Compound; Space group; Method; Offset of the lowest direct gap above the band gap computed with DD-r²SCANH [eV]
orthorhombic Mo1 O6 Se1 Zn1; P2_12_12, no. 18; DD-r²SCANH with spin-orbit coupling; 0.08
tetragonal Ga1 Li1 Se4 Si1; I-4, no. 82; DD-r²SCANH with spin-orbit coupling; 0.00
monoclinic ordered ZrSe2.5S0.5; Pm, no. 6; DD-r²SCANH with spin-orbit coupling; 0.08
AgZn2AlSe4; I-42m; DD-r²SCANH with spin-orbit coupling; 0.00
scheelite-type lithium scandium tetrafluoride; -; DD-r²SCANH; 0.07
trigonal Al1 O6 Te1 Y1; P312, no. 149; DD-r²SCANH with spin-orbit coupling; 0.28
cubic B6 Be4 O12 S1; I-43m, no. 217; DD-r²SCANH; 0.00
shcherbinaite (divanadium pentoxide); -; DD-r²SCANH; 0.35
monoclinic Al1 F2 H1; C2/c, no. 15; DD-r²SCANH; 0.00
monoclinic C3 Ca2 Mg1 O9; Cc, no. 9; DD-r²SCANH; 0.01
monoclinic Cs1 Na1 O6 V2; C2/c, no. 15; DD-r²SCANH with spin-orbit coupling; 0.00
Ruddlesden-Popper Ca3Ti2O7; -; DD-r²SCANH; 0.05
rhombohedral Mo1 N1 S1; R-3m, no. 166; DD-r²SCANH with spin-orbit coupling; 0.11
orthorhombic Al1 O4 Rh1 Zn1; Imma, no. 74; DD-r²SCANH with spin-orbit coupling; 0.00
gallium monoarsenide (GaAs); -; DD-r²SCANH with spin-orbit coupling; 0.00
tetragonal As2 K1 P1 Zn4; P4/mmm, no. 123; DD-r²SCANH with spin-orbit coupling; 0.00
cubic ordered Mg0.25Zn0.75O; Pm-3m, no. 221; DD-r²SCANH with spin-orbit coupling; 1.25
monoclinic Cd1 Cu2 Ge1 S1 Se3; Cm, no. 8; DD-r²SCANH with spin-orbit coupling; 0.00
orthorhombic Ga2 Ge1 N4 Zn1; Pmn2_1, no. 31; DD-r²SCANH with spin-orbit coupling; 0.00
hexagonal Br9 Mg1 Rb3 Ti1; P6_322, no. 182; DD-r²SCANH with spin-orbit coupling; 0.03
rhombohedral B1 O3 Rh1; R-3c, no. 167; DD-r²SCANH with spin-orbit coupling; 0.03
monoclinic Cs3 Ga1 O3; P2_1/c, no. 14; DD-r²SCANH with spin-orbit coupling; 0.00
parawollastonite (monocalcium silicate); -; DD-r²SCANH; 0.03
monoclinic Mo1 Nb2 O8; P2_1, no. 4; DD-r²SCANH with spin-orbit coupling; 0.05
FrH; Pm-3m; DD-r²SCANH with spin-orbit coupling; 0.00
ZnAl2SnN4; I-4; DD-r²SCANH with spin-orbit coupling; 0.00
open-framework elemental silicon (Si24); -; DD-r²SCANH; 0.07
monoclinic K1 P1 S2; Cc, no. 9; DD-r²SCANH; 0.05
monoclinic As1 K1 S2; Cc, no. 9; DD-r²SCANH with spin-orbit coupling; 0.00
cubic ordered In0.25Al0.75N; P-43m, no. 215; DD-r²SCANH with spin-orbit coupling; 0.00
tetragonal B6 Ba4 Be2 Cl2 I1 Na1 O18 Zr2; P4_2nm, no. 102; DD-r²SCANH with spin-orbit coupling; 0.00
CsKHgGe; Ama2; DD-r²SCANH with spin-orbit coupling; 0.14